DFT results

tetragonal Ga2MnRh (space group P4/mmm) by r²SCAN + SOC -> magnetic anisotropy constant 0.86 MJ/m³, magnetic anisotropy energy 0.30 meV per magnetic atom, magnetic anisotropy field 3.6 T, magnetic hardness parameter 1.75, bound on the energy product 70 kJ/m³, spin magnetisation 0.60 T
Tl2GeTeO6 (space group R3) by r²SCAN+rVV10 -> electrons per atom (filled shells, Tl 6s) 1.7, band centre from the valence band top (filled shells, Tl 6s) -3.42 eV, electrons per atom (filled shells, Tl 6p) 0.7, band centre from the valence band top (filled shells, Tl 6p) -3.34 eV, electrons per atom (filled shells, Ge 4s) 0.6, band centre from the valence band top (filled shells, Ge 4s) -8.69 eV
Hf2FeAl3 (space group R-3m) by r²SCAN -> net magnetic moment 0.31 μB/atom
rhombohedral Br6Li2MnTl (space group R-3) by r²SCAN+U+rVV10 -> energy above hull 46 meV/atom, density 4.47 g/cm³, formation energy with spin-orbit coupling -1.227 eV/atom
CuFeIrO6 (space group P-31c) by HSE -> calculated band gap 0.54 eV
C24H10F10Hg (space group P-1) by r²SCAN+rVV10 shifted to the HSE06 gap -> refractive index at long wavelengths 1.80, electronic permittivity 3.25, refractive index at 589 nm 1.86, birefringence at long wavelengths 0.498, birefringence at 589 nm 0.574, Abbe number 18
trigonal Fe2O9RhSr3 (space group P-3m1) by r²SCAN+U shifted to the HSE06 gap -> calculated onset above band gap 0.11 eV, onset of direct absorption at 10 per μm 1.28 eV, direct absorption at 589 nm 43 per μm, efficiency of an ideal solar cell 0.5 μm thick by direct absorption 23.3 %
Ti10BSb6 (space group P-31m) by r²SCAN -> nearest neighbours (Ti–B) 2.28 Å, nearest neighbours (Ti–Ti) 2.72 Å, nearest neighbours (Ti–Sb) 2.74 Å